DFT results

Formula & Space group & Functional & Surface energy γ (RPA) [J m⁻²] \\
\hline
Ti3WC4 & Pm-3m & RPA on RPBE's orbitals, for r2SCAN's lowest face & 1.87 \\